{"formula": "AlCdSSb", "sg": "Pca21", "case": "gap: G0W0, wavelength: 589, thickness: 30", "xc": "r²SCAN with independent particles and G0W0's gap, where absorption reaches 1 per μm", "threshold energy hν for an absorption coefficient of 1 per micron [eV]": 2.17}
{"formula": "BiCa3N", "sg": "P63/mmc", "xc": "HSE06, with r²SCAN's spin-orbit correction", "theoretical band gap energy Eg of the photodiode material [eV]": 0.96}